We ran DFT (r2SCAN) on an O atom (bonded to 2 In, 1 Ga and 1 Zn; 3.91 Å from the defect) at interstitial H (charge -1; as H on metal; nearest metals Zn at 1.6 Å, Ga at 2.0 Å, Zn at 2.2 Å, Zn at 2.8 Å and Ga at 2.9 Å) in amorphous InGaZnO4 (cooled at 3 K/ps) (remark: such values missed their lab check; a learned potential made the glass; usually not the lowest form at this charge) and found that its quadrupole coupling C_Q of ¹⁷O is 2.80 MHz and its field-gradient asymmetry η is 0.64.